Computed values

compound; symmetry; method; result
HfTi₂O₅; P2₁/c; hybrid DFT (HSE06); formation energy -3.23 eV atom⁻¹
NiCu; P6̄m2; PBEsol+DMFT at 600 K with a fixed double counting; proportion of states on the magnetic ions at the poorer edge of the DMFT band gap, defined as 0 if the gap is absent or set by a broad band 0.00 %